Mo in place of one Cu atom 2.5 Å below the Cu(110) surface / rev-vdW-DF2 / height of Mo relative to the top atomic plane of the clean surface -2.39 Å / Mo offset from the lattice site 0.08 Å / r(Mo–nearest Cu) 2.49 Å / Bader charge on Mo 0.51 e / maximum displacement of the host atoms 0.10 Å
Cu-substituted Σ5 (310)[001] STGB (Al site) of CsCl-type RuAl, solute coverage of 1.18 nm⁻² / LAK + Landauer transport (remark: the same calculation in r2SCAN missed its lab check on pure metals' clean boundaries; may not be converged) / change in specific resistance relative to the clean grain boundary 0.15 fΩ m² / AR 2.72 fΩ m² / average electron reflection coefficient 77.9 % / ballistic Landauer conductance per unit area 0.2869 ×10¹⁵ S/m²
gas-phase reaction InH3(OMe2) → InH3 + Me2O / CCSD(T)//PBE0-D3(BJ) / bond dissociation enthalpy (BDE) at 298 K 59.0 kJ mol⁻¹
HfN [Fm-3m], Co migration by the vacancy mechanism, on Hf's site, paired with a vacancy of Hf / RPBE on r2SCAN geometries (remark: the same calculation in r2SCAN missed its lab check) / Q at fixed vacancy concentration 2.83 eV
gas-phase dissociation BMe(NMe2) → BMe + NMe2 / B2GP-PLYP-D3(BJ)//ωB97X-D3(BJ) (remark: not checked against measurements) / BDE at 0 K 4.22 eV
t-phase (P42/nmc) HfO2 with Si dopants on 12.5% of cation sites filling adjacent cation planes in turn, planes normal to b in the polar phase, Hf28Si4O64 cell at its equilibrium lattice parameters / r2SCAN+rVV10 (remark: this method missed its lab check; the monoclinic phase is strongly distorted) / energy relative to the monoclinic phase -10.1 meV per formula unit
Si3≡Si• dangling bond near the Si2N2O/Si(001) interface, 1.0 Å into the Si from interface 2, total charge +1, reaction: Si-H + H in a bond of the channel → bare Si + H2 / HISS (remark: one path at one site in one model; the H2 is bound to the site; the same calculation in HSE06 missed its lab check) / relative energy of the transition state (zero: isolated neutral dangling bond + gaseous H2 + hole at the top of the Si valence band) 0.36 eV / energy of the final state with respect to the bare neutral dangling bond, a free H2 molecule and a hole at the silicon valence band maximum 0.00 eV
bare AlN(10-10) surface, N atom (in C4H12NSi; bonded to 2 C and Si, and to Al of the surface) of reacted SiMe2(NMe2)2 (split into C4H12NSi (on Al and N) and C2H6N (on Al)), surface concentration Γ = 1.08 nm⁻² / PBEsol ΔSCF on r2SCAN+rVV10 geometries (remark: not checked against measurements; other products may be lower) / N 1s core-electron binding energy shift (ΔCEBE) from N with 2 C and one Si as bonded neighbors in an isolated Me2Si(NMe2)2 molecule 0.88 eV